Computed values

* ordered V₃Sn₀.₅Si₀.₅ in #200: DFT (r2SCAN) bulk modulus 186 GPa
* Ag₂GeSe₂S in #36: DFT (r2SCAN) bulk modulus 50 GPa
* K₂Ni₃F₈ in #12: r2SCAN+U bulk modulus 52 GPa
* Sc₄AgZn₃ in #166: DFT (r2SCAN) bulk modulus 84 GPa
* Cu₅Ga₉Se₁₆ in #115: DFT (r2SCAN) bulk modulus 57 GPa
* Na2LiRhH4 in I4/mmm: DFT (r2SCAN) bulk modulus 40 GPa
* PdTl₂As in #160: DFT (r2SCAN) bulk modulus 34 GPa
* CaLaGa in #194: DFT (r2SCAN) bulk modulus 42 GPa
* Fe₄Co₅ in #139: DFT (r2SCAN) bulk modulus 201 GPa
* Pd3Cu13 in Amm2: DFT (r2SCAN) bulk modulus 167 GPa
* SrIn₂P₂ in #194: r2SCAN+rVV10 bulk modulus 59 GPa
* La₄SnTe₃ in #139: r2SCAN+rVV10 bulk modulus 58 GPa
* MgBr₂ in #166: r2SCAN+rVV10 bulk modulus 21 GPa
* Cr₃BO₆ in #62: DFT (r2SCAN) bulk modulus 220 GPa
* CaRh6SiSb3 in P-6m2: DFT (r2SCAN) bulk modulus 170 GPa
* WBe12 in I4/mmm: DFT (r2SCAN) bulk modulus 149 GPa
* La₃SnO in #221: r2SCAN+rVV10 bulk modulus 78 GPa
* Mn₂Fe₃Al₃ in #8: DFT (r2SCAN) bulk modulus 117 GPa
* C₃S₂ in #64: r2SCAN+rVV10 bulk modulus 8 GPa
* Ca₂₄Mg₇SnO₃₂ in #69: DFT (r2SCAN) bulk modulus 122 GPa
* Co₂Be in #139: DFT (r2SCAN) bulk modulus 192 GPa
* NbIr in P4/mmm: r2SCAN+rVV10 bulk modulus 283 GPa; vs experimental value: bulk modulus = 301 GPa (CuAu type)
* Y₇Zr₈TaN₁₆ in #2: DFT (r2SCAN) bulk modulus 222 GPa
* AgBi24Sb7Se48 in Cm: r2SCAN+rVV10 bulk modulus 31 GPa
* Zr₂GaN in #194: DFT-PBEsol bulk modulus 158 GPa
* Ni₈Zn in #2: r2SCAN+rVV10 bulk modulus 213 GPa
* Hf₃In₄ in #127: DFT-PBEsol bulk modulus 88 GPa
* YNb₂Ga₄ in #139: DFT (r2SCAN) bulk modulus 126 GPa
* Rb₃FeCl₅ in #97: r2SCAN+U+rVV10 bulk modulus 17 GPa
* Sc₂ZrN₃ in #139: DFT (r2SCAN) bulk modulus 232 GPa
* V₃O₅ in #13: r2SCAN+U bulk modulus 210 GPa; vs experimental value: bulk modulus = 269 GPa (single crystal, isothermal, linear PV fit, diamond anvil cell XRD)
* AgCuHgSnSe4 in I-4: DFT (r2SCAN) bulk modulus 54 GPa